First-principles data

1. Yb2GeSe4 [P21/m]: r2SCAN+rVV10 5d orbital population per Yb atom (occupied states) 1.5, 4f orbital population per Yb atom (occupied states) 13.6, E<sub>F</sub>-referenced center of mass of the occupied Yb 4f partial DOS -0.17 eV, 4s orbital population per Ge atom (occupied states) 1.3, E<sub>F</sub>-referenced center of mass of the occupied Ge 4s partial DOS -10.56 eV, 4p orbital population per Ge atom (occupied states) 2.2
2. Ni<sub>2</sub>RhCu<sub>5</sub> [C2/m]: r2SCAN net magnetic moment μ 0.00 μB/atom
3. SrO2 [C2/c]: r2SCAN effective mass of holes at 28° to the c-axis 1.6 m₀, valence-band hole effective mass at an angle of 28° to the reciprocal axis a* 7.0 m₀, hole effective mass along [010] 8.5 m₀
4. NiCr<sub>3</sub>S<sub>6</sub> [R-3]: HSE06 calculated bandgap 0.00 eV
5. Cs2NbAtBr5 [Fmm2]: r2SCAN+rVV10 absolute value of the nuclear quadrupole coupling constant of niobium 85.0 MHz, highest nuclear quadrupole resonance frequency of niobium 14.2 MHz, electric field gradient (EFG) V<sub>zz</sub> at astatine nuclei 67.0 ×10²¹ V/m², η of the EFG at At 0.30
6. La<sub>3</sub>Mg<sub>3</sub>Pt<sub>2</sub>Cu [P-62m]: r2SCAN interband contribution to ε<sub>2</sub> at 3 eV 7.7, interband contribution to ε<sub>2</sub> at 5 eV 6.4
7. Na2TlTaO4 [I-42m]: r2SCAN cell volume per atom 16.6 Å^3/atom
8. NpZr2F11 [Ibam]: r2SCAN+U electric field gradient (EFG) V<sub>zz</sub> at zirconium nuclei -6.55 ×10²¹ V/m², η of the EFG at Zr 0.38, absolute value of the nuclear quadrupole coupling constant of zirconium 27.9 MHz, highest nuclear quadrupole resonance frequency of zirconium 8.14 MHz